{"formula": "orthorhombic Pd3Bi", "sg": "No. 59", "xc": "r2SCAN", "real dielectric function ε1(633 nm)": -6.0, "absorptive part ε2 of the complex permittivity for 633 nm light": 22}
{"formula": "hexagonal Pd6BeSb2", "sg": "No. 189", "xc": "r2SCAN", "real dielectric function ε1(633 nm)": 0.07, "absorptive part ε2 of the complex permittivity for 633 nm light": 17}
{"formula": "tetragonal CaLa2GaN", "sg": "No. 123", "xc": "r²SCAN+rVV10", "real dielectric function ε1(633 nm)": 5.7, "absorptive part ε2 of the complex permittivity for 633 nm light": 18}
{"formula": "La2Pd3Zn2", "sg": "C2/m", "xc": "r2SCAN", "real dielectric function ε1(633 nm)": -1.6, "absorptive part ε2 of the complex permittivity for 633 nm light": 14}
{"formula": "tetragonal BaMg2Pb2", "sg": "No. 129", "xc": "r2SCAN", "real dielectric function ε1(633 nm)": 10, "absorptive part ε2 of the complex permittivity for 633 nm light": 18}
{"formula": "tetragonal Ba2PdGa3Sn4", "sg": "No. 115", "xc": "r2SCAN", "real dielectric function ε1(633 nm)": -1.4, "absorptive part ε2 of the complex permittivity for 633 nm light": 19}
{"formula": "tetragonal TaPt6Cu", "sg": "No. 123", "xc": "r2SCAN", "real dielectric function ε1(633 nm)": 11, "absorptive part ε2 of the complex permittivity for 633 nm light": 38}
{"formula": "cubic Ru2NbIn", "sg": "No. 225", "xc": "r2SCAN", "real dielectric function ε1(633 nm)": 31, "absorptive part ε2 of the complex permittivity for 633 nm light": 28}